crystal & method & remark & distance to the nearest Ru atom (at its lowest site) [Å] & height above the clean surface's outermost atom (at its lowest site) [Å] & Bader charge (at its lowest site) [e] & magnitude of its Hirshfeld spin moment (at its lowest site) [μB] \\
\hline
a single Co adatom on Ru(0001) with W in a quarter of its top layer & r²SCAN+rVV10 & the added element's arrangement is assumed & 2.43 & 1.85 & 0.23 & 2.29 \\